Calculated properties

At the DD-RSH-CAM level, a Li interstitial defect (Liᵢ) in zinc telluride (remark: the carriers may be the host's own; a lower state may be missing; a further charge may be stable; this method missed its lab check) shows a sole stable charge state of 1 e. At the DD-r²SCAN level, Re substituting for Ga (Re_Ga) in beta-gallium oxide (space group C2/m) (on the Ga site with 6 O neighbours at a mean 2.00 Å, net spin 1 μB at charge +3 and 2 μB at charge +2) (remark: the carrier changes its orbital on the way; from an extrapolated curve; such barriers missed their lab check, and real ones can be far lower) shows a classical barrier to electron trapping by the defect in charge state +3, from configuration-coordinate curves of 2.01 eV. At the LAK on r²SCAN geometries level, α-Ga₂O₃ (R-3c) doped with Ce on 1.56% of the Ga sites (6.5×10²⁰ cm⁻³) (periodic array of neutral dopants, at the undoped r2SCAN lattice, no spin-orbit coupling) (remark: not checked against measurements; dopant states pin the Fermi level, so the carrier count is an estimate) shows a Fermi energy EF above the conduction-band minimum (CBM) of 0.252 eV. According to LDA, polar orthorhombic (Pca21) Hf0.5Zr0.5O2 with Al on 9.38% of the cation sites and V on 9.38% of the cation sites (stress-free, one quasi-random Hf13Zr13Al3V3O64 cell) (remark: not checked against measurements) has a mean electronic dielectric constant of 5.65. According to r²SCAN+rVV10, a bilayer of H-WSTe (S-W-Te from the bottom) in AbA CaC stacking (sites lettered from the bottom, anions in capitals) (remark: not checked against measurements; rough, as the gap is nearly or fully closed) has a VBM at Γ relative to the vacuum level above of -3.151 eV, a projected weight of the highest-energy valence band state on layer 1 from the bottom of 98 %, a projected weight of the highest-energy valence band state on layer 2 from the bottom of 2 %, an E_CBM(K) − E_vac (top side) of -3.118 eV, a contribution of layer 1 from the bottom to the conduction band minimum of 0.00 % and a contribution of layer 2 from the bottom to the conduction band minimum of 100 %. According to HSE06 ΔSCF on r²SCAN+rVV10 geometries, an N atom (bonded to 3 H, and to Si of the surface; donating an H bond to N) of intact adsorbed NH3 on a-Si₃N₄ terminated by F (4.3 nm⁻²) and NH (4.3 nm⁻²) (coverage 0.86 per nm²) (remark: not checked against measurements; one small patch, and a learned potential made the glass; the surface is metastable, as it has a lower form) has a N 1s chemical shift referenced to the nitrogen atom bonded to 3 H in the free NH₃ molecule of 0.75 eV. At the r²SCAN on r²SCAN+rVV10 geometries level, a C atom (bonded to H, 2 C and Ru; one of 4 alike) of intact adsorbed Ru(EtCp)2 on bare Mo(110) surface (coverage 0.89 per nm²) (remark: partly dissociated, with a bond stretched by over 18%) shows a net Bader charge of the carbon atom in the ground state of -0.20 e and a highest minus lowest initial-state C 1s core-level shift (CLS) among like atoms of 0.11 eV. According to r²SCAN, (111) cleavage through a layer of substitutional F on Si sites in cobalt disilicide (space group Fm3̄m) (fluorite-type structure, 2.05 F per nm² or 1 per 4 primitive cells of the plane, neutral cell, cut between atomic planes 1.53 Å apart, with Si outermost on both sides, with F on the relaxed surface after cleaving) has a q_Bader(F) of -0.73 e, a shortest F-Co interatomic distance of 2.076 Å and a height of fluorine relative to the outermost substrate atom of 0.36 Å. According to r²SCAN + Kubo-Greenwood on PBEsol geometries, molybdenum atoms randomly occupying silicon lattice sites in molybdenum disilicide (space group I4/mmm) (12.2 per 100 lattice sites, or 18% of the Si sites, begun with parallel moments, atoms at rest, averaged over directions) (remark: the true value may be far higher, owing to localization; the host has few or slow carriers, so it may be off severalfold; run without spin, though such a defect may be magnetic; a cell changed shape, which a film might not allow; this functional tends to overestimate metals' moments; relaxed without spin) has a residual electrical resistivity of the up-spin subband alone (initial moments taken as spin up) of 690 μΩ-cm and a ρ0↓ (↓ = spin antiparallel to the starting moments) of 690 μΩ-cm. According to r²SCAN+rVV10, a wurtzite Al₀.₆₇Sc₀.₃₃N(0001) film sandwiched between Ti-terminated TiN(111) electrodes under short-circuit conditions (8 cation planes thick, ordered alloy with zigzag chains of the rarer cation, rock-salt TiN strained to fit the film, abrupt single-domain model, polarized from bottom to top, with one added H atom in the bottom electrode, one per 55 Å², neutral cell, planes counted from the interface that the polarization points away from) (remark: not checked against measurements; the electrode is strained by up to 5.6%) has a layer-averaged cation Bader charge (cation layer 1) of 2.15 e, a layer-averaged cation Bader charge (cation layer 2) of 2.23 e, a layer-averaged cation Bader charge (cation layer 3) of 2.23 e, a layer-averaged cation Bader charge (cation layer 4) of 2.23 e, a layer-averaged cation Bader charge (cation layer 5) of 2.23 e and a layer-averaged cation Bader charge (cation layer 6) of 2.23 e. According to HSE, O substituting for N adjacent to S substituting for N (O_N–S_N) in gallium nitride (net spin 1 μB at charge +1 and 0 μB at charge 0) (remark: one charge is never the lowest (negative U); the pair isn't bound at some charges; one vibration describes it poorly; such values missed their lab check) has a mean number of phonons emitted (Huang–Rhys factor) on relaxing in charge state +1 from the charge 0 geometry of 44, an effective mode energy in charge state +1, one-dimensional +1/0 configuration coordinate of 27 meV, an effective mode energy in charge state 0, one-dimensional +1/0 configuration coordinate of 28 meV and a spectral width of the emission at T = 0 K (h⁺ capture, initial q = 0) of 0.45 eV. At the HISS level, a Si dangling bond (backed by three O) with added SH near the interface of SiO2 on Si(110) (4.3 Å into the amorphous SiO2 from interface 2) (remark: one site in one model; the site was built around H, so may be tight; a lower structure may be missing; not checked against measurements) shows a passivation reaction energy (negative if exothermic) exchanging atoms with orthorhombic S8 and H2 molecules (Fermi level at mid-gap of Si) of -2.12 eV and an energy of passivation by H₂S with elimination of 1/2 H₂ (EF midway between the Si VBM and CBM, negative if exothermic) of -1.63 eV. According to DD-PBE0 on HSE06 geometries, Hf on Zr's site next to Y on Zr's site in monoclinic ZrO2 (space group P21/c) (charge +1, spin 1, about C1 symmetry, nucleus: Hf with 7 O at 2.04 to 2.26 Å, part of the defect, 3.83 Å from the atom with the most spin) has a net unpaired spin inside the atomic Voronoi polyhedron of 0.000 electrons. At the PBEsol molecular dynamics level, one impact of a neutral 25 eV Ar atom on amorphous SiO2 with 4.1 Si-CH3 per nm² (incident along the normal, aimed at a point 0.1 Å from the middle of the widest gap between the top atoms, on a line that passes 1.83 Å from O 1.7 Å below the top and 1.53 Å from O 2.5 Å below the top, slab at 0 K) (remark: not checked against measurements; one trajectory, not a mean; a learned potential made the glass) shows a N_broken (slab bonds, final) of 0.00. According to r²SCAN+rVV10, one Mn atom on free-standing monolayer InSe with one Se vacancy in the upper face (remark: this method missed its lab check) has a transition-state energy relative to the isolated atom, for passage through the sheet of -1.40 eV, a transition-state energy for passing through the sheet, relative to bulk Mn of 2.05 eV and a transition-state energy for passing through the sheet, relative to an adatom on the pristine sheet of -0.68 eV. At the B2GP-PLYP-D3(BJ)//ωB97X-D3(BJ) level, bond scission in a free Ru(PF₃)₅ molecule to form Ru(PF₃)₄ and PF₃ (remark: not checked against measurements) shows a bond dissociation energy D_0 of 2.05 eV. According to PBEsol + Landauer transport, Sn solute at the Σ9 (221)[11̄0] STGB in fcc Rh (substituting for Rh, 2.31 solute atoms per nm²) (remark: the same calculation in r2SCAN missed its lab check on pure metals' clean boundaries; may not be converged) has a solute-induced increase in specific grain boundary resistance of 0.103 fΩ m², a specific resistance of 0.510 fΩ m², a mean electron reflection probability of 53.4 % and an area-normalized Landauer conductance of 1.047 ×10¹⁵ S/m². According to r²SCAN ΔSCF on r²SCAN+rVV10 geometries, an F atom (bonded to 3 Zn of the surface) of reacted HF (split into F (on Zn) and H (on O)) on fluorinated hexagonal (wurtzite) ZnO(101̄0) with a surface F density of 11.9 nm⁻² (coverage 0.75 per nm²) (remark: its lab check passed, but had no case like this; the surface is metastable, as it has a lower form; other products may be lower) has a binding energy Eb of the fluorine 1s level with respect to the vacuum level of the surface without adsorbates (calibrated to one measured line) of 691.53 eV. According to r²SCAN, dangling bond on a silicon atom with two Si and one O nearest neighbors, in the vicinity of the HfO₂/Si(001) interface (0.4 Å into the Si from interface 1, the upper (001) face of Si against HfO2, total charge 0, reaction: Si-H + H′2 → Si-H′ + HH′) (remark: one path at one site in one model; the products have a lower arrangement; the same calculation in HSE06 missed its lab check) has a barrier height for the reverse reaction of 1.89 eV and a reaction energy of 0.16 eV. At the level of a mean-field microkinetic model on r²SCAN+rVV10//rev-vdW-DF2 (worse than guessing on published processes), thermal ALD of RhAl on Al/Rh-terminated RhAl(110) from [RhCl(PF3)2]2, then Al(CH3)3 (doses: 10 Pa for 2 s then 100 Pa for 10 s, with 5 s purges) (remark: this model missed its lab check; growth from the precursor alone may be false; saturation is unsure, as dense layers rebuild the surface; self-limited growth, with solid C favoured; not yet steady) shows a net growth per cycle of rhodium at a deposition temperature of 200 °C of 0.20 atoms/nm², a net growth per cycle of aluminum at a deposition temperature of 300 °C of 3.8 atoms/nm² and a net growth per cycle of rhodium at a deposition temperature of 300 °C of 3.8 atoms/nm². According to HISS, H at an O vacancy near the interface of a Hf₀.₅Zr₀.₅O₂/SiO₂ stack on Si(001) (0.1 Å into the amorphous Hf0.5Zr0.5O2 from interface 2, the first interface of SiO2 with Hf0.5Zr0.5O2) (remark: one site in one model; the passivant doesn't stay bonded at the defect; includes a wider rearrangement of the stack; its depth differs with its charge; the same calculation in HSE06 missed its lab check) has an ε(+3/+1) − E_VBM, Si of 0.88 eV. At the r²SCAN-D4/SMD//B3LYP-D4 level, the aqueous cleavage of the Si-C bond of Si(OH)3-CH2SiH3 (a cluster model of SiC or SiCO) by HF (3 further explicit waters, etchant at 1 mol/L, an alternative to the lowest path found, associative path) (remark: this method missed its lab check) shows an activation free energy at 25 °C (largest rise from the reactants or any earlier minimum) of 145.4 kJ/mol. According to r²SCAN+rVV10, the etch step (*Ge)Ge(OH)3 + H2O(g) + NH3(g) → *GeH + Ge(OH)4(g) + NH3(g) (H2O breaking the last Ge-Ge back bond, with NH3 as the proton's relay; once the site has reacted with 2 H2O) on H-covered Ge(110) with one adatom bound to each topmost Ge (1.36 nm² cell) (remark: its k-points omit Γ, so the gap may be too wide) has an energy of the highest occupied state of the initial slab, referenced to vacuum of -4.88 eV and a LUMO level of the slab before the etch step (E_vac = 0) of -3.16 eV. At the r²SCAN level, Ti substituting for Hf adjacent to a H interstitial defect (Ti_Hf–Hᵢ) in hafnium oxide (space group Pca2₁) (charge +1, C1 symmetry, atom: the defect's H, with 1 O, 1 Ti and 1 Hf as neighbours) shows a largest eigenvalue of the on-site force-constant matrix (all other atoms held fixed) of 42.2 eV/Å², a middle eigenvalue of the on-site force-constant matrix with all other atoms held fixed of 3.41 eV/Å², a self-force constant along the softest principal axis with the rest of the lattice frozen of 2.51 eV/Å² and a harmonic zero-point energy difference (H minus D) of 91 meV. At the r²SCAN level, an O atom (bonded to 2 In and 2 Ga; 3.42 Å from the defect) at an O vacancy (charge +2; the missing O was bonded to 3 In and 1 Ga; nearest metals In at 2.2 Å, Ga at 2.2 Å, In at 2.3 Å, In at 2.5 Å and In at 3.3 Å) in amorphous In-Ga mixed oxide with a molar In-to-Ga ratio of 3:1 (remark: such values missed their lab check; a learned potential made the glass; the structure isn't a minimum in HSE06) shows a ¹⁷O QCC (C_Q) of -1.12 MHz and a quadrupolar asymmetry parameter ηQ of 0.59. At the r²SCAN level, an O atom (bonded to 4 Zn; 3.42 Å from the defect) at an O vacancy (charge +2; the missing O was bonded to 2 In and 2 Zn; nearest metals In at 2.2 Å, Zn at 2.2 Å, In at 2.3 Å, Zn at 2.8 Å and Zn at 3.4 Å) in amorphous In-Zn mixed oxide with a molar In-to-Zn ratio of 1:2 (remark: such values missed their lab check; a learned potential made the glass) shows a ¹⁷O QCC (C_Q) of -3.32 MHz and a quadrupolar asymmetry parameter ηQ of 0.77. At the B3LYP-D4/C-PCM level, the second intermediate in the aqueous cleavage of the Si-N bond of Si(NHSiH3)2(NH2)-NH2 (a cluster model of silicon nitride) by OH⁻ with N(CH3)4⁺ (3 further explicit waters, etchant at 1 mol/L, its parts already together, associative path; at this point: adduct) shows a Si–N distance to the leaving group of 2.038 Å, a Si–O bond distance (new bond) of 1.763 Å and an angle between the newly bound group and the leaving group at the reaction center of 178 deg. At the r²SCAN+rVV10 level, the reaction Nb-O + HBr → Nb-Br + H-O of one molecule with one Nb-O bond in amorphous Nb2O5 (at one 1.94 Å bond picked as typical, with the attacked Nb bonded to 7 O, and the leaving O to 2 Nb at an angle of 166° to the bond) (remark: a learned potential made the glass) shows a ZPVE contribution to the reactant-complex energy (w.r.t. the infinitely separated molecule and glass) of 0.07 eV. At the r²SCAN level, the 15 O atoms (those within 4 Å of the defect) at an O vacancy with one H 2.4 Å away (charge -1; as H on metal; the missing O was bonded to 1 Ga and 3 Zn; the metals nearest to the vacant site are Zn at 1.6 Å, Ga at 1.8 Å, Zn at 2.0 Å, Zn at 2.5 Å and Zn at 3.5 Å) in amorphous Ga-Zn oxide (Ga:Zn = 1:2) (remark: not checked against measurements; a learned potential made the glass; metals trap two of the electrons, and in HSE06 such forms are almost never as stable as charge +1; without the cell's charged background, about 0.2 eV higher per unit of positive charge) shows an initial-state ⟨EB(defect) − EB(no defect)⟩ for the O 1s level of the same atoms of -0.13 eV. According to DD-PBE0 on HSE06 geometries, Be on Si's site in 4H-SiC (space group P63mc) (4H polytype, charge -1, spin 1/2, on the hexagonal site of Si, about Cs symmetry, nucleus: C with 4 Si at 1.89 to 1.90 Å, 2.95 Å from the atom with the most spin, mean of 2 alike) has a ¹³C Fermi contact term a of 11.2 MHz, a dipolar ¹³C hyperfine coupling constant T (A∥ = a_iso + 2T) of 5.68 MHz and a net unpaired spin inside the atomic Voronoi polyhedron of 0.050 electrons. According to DD-RSH-CAM, Pd on Al's site in GaAlSb2 (space group P-4m2) (an ordered alloy) (remark: spin-orbit coupling matters here, and is left out; may be too deep; less sure for a partly filled d or f shell) has an acceptor ionization energy (0/-) of 0.51 eV, an E_CBM - E(0/-) of 0.65 eV, an E(-/2-) - E_VBM of 0.86 eV and an E_CBM - E(-/2-) of 0.30 eV. At the ωB97X-D3(BJ) level, gaseous Ru(OOH)Cl3 shows a dipole moment of 3.36 D.